Simulation summary

## 6H-Ba3CoIr2O9
DFT-r2SCAN results
elongation of the equilibrium shape: 1.08
flatness of the equilibrium shape: 1
share of the equilibrium shape on its main form of face: 40 %
mean surface energy of the equilibrium shape: 0.84 J/m²
formation energy of a 5 nm particle: -1.818 eV per atom
sphericity of the equilibrium shape: 0.93

## Ba3SeO6 (space group R-3), (11-20) surface
r2SCAN+rVV10 results
ionization energy: 5.31 eV